Calculated properties

crystal & space group & case & theory & remark & lowest optical-branch frequency at the BZ center (negative for an imaginary mode) [cm⁻¹] \\
\hline
CuW & P4/mmm, No. 123 & - & MACE-MPA-0 (machine-learned potential) & - & 134.8 \\
R8 Si & R-3 & -1% uniaxial strain along [0001] & Stillinger-Weber (force field) & - & 127.3 \\
ordered PtSb$_{0.5}$As$_{0.5}$ & P$\bar{6}$m2, No. 187 & - & SevenNet-0 (machine-learned potential) & - & -76.38 \\
Li$_7$Ag$_2$N$_3$ & R$\bar{3}$m, No. 166 & - & PBE & - & -135.6 \\
tantalum(IV) sulfide (TaS$_2$) & - & sheet, biaxial strain ε$_∥$ = +3.2% & BLYP & - & 127.6 \\
Ti$_2$AlC MAX phase & P6$_3$/mmc, No. 194 & under 3 GPa & PET-OMat-S (machine-learned potential) & - & 95.15 \\
La$_2$MnFeSi$_2$ & P$\bar{4}$m2, No. 115 & - & SevenNet-l3i5 (machine-learned potential) & - & 79.91 \\
TlO$_4$F & F$\bar{4}$3m, No. 216 & - & PBE & - & -613.9 \\
Hg2Cd4Se3Te3 & P3m1 & - & r²SCAN+D3(BJ) & - & 15.94 \\
NbTi$_3$Si$_4$ & Pmmm, No. 47 & - & PBEsol & - & 28.98 \\
SnSi$_2$Ge$_3$ & C222, No. 21 & - & GFN1-xTB (tight binding) & - & 44.50 \\
1T-SnSe2 & P-3m1 & +2% biaxial strain in the (0001) plane, other dimensions held & PET-OMat-S+D3(BJ) (machine-learned potential) & - & 114.8 \\
Sb2Te3 & R-3m & - & PBE+D3(BJ) & - & 51.69 \\
W$_2$CoNi & P4/mmm, No. 123 & - & MACE-MPA-0 (machine-learned potential) & not the ground state & 91.38 \\
Pt$_2$NCl & P$\bar{4}$m2, No. 115 & (001) in-plane biaxial strain of +1.6% & PET-OMat-S (machine-learned potential) & - & 99.64 \\
2H delafossite silver indium oxide & - & (0001) in-plane biaxial strain of -1% & LDA & - & 17.28 \\
Sn$_5$ZnSSe$_5$ & Pm, No. 6 & - & PET-OMat-S (machine-learned potential) & - & 29.42 \\
L10 NiZn & P4/mmm, No. 123 & ε$_{biax}$ = +3% in the (001) plane, all other strains zero & PBEsol & - & 223.7 \\
MnCoB$_2$ & P2$_1$/m, No. 11 & - & MACE-MPA-0 (machine-learned potential) & - & 193.8 \\
niobium disulphide (NbS$_2$) & - & sheet, biaxial strain ε$_∥$ = +1% & PET-OMat-S (machine-learned potential) & - & 200.6 \\
NbMoCSi & R3m, No. 160 & - & PET-MAD-S 1.6 (machine-learned potential) & - & 184.2 \\
Ti$_2$MnFe & P4/mmm, No. 123 & - & SevenNet-l3i5 (machine-learned potential) & - & 186.4 \\
Mo$_2$Ru$_2$NiSi$_4$ & P3m1, No. 156 & - & MACE-MPA-0 (machine-learned potential) & doubtful: it relaxed to a cell whose proportions differ from the given one's by over 8% & -53.62 \\
HfV$_3$O$_8$ & P$\bar{4}$m2, No. 115 & - & CHGNet 0.3.0 (machine-learned potential) & - & -162.5 \\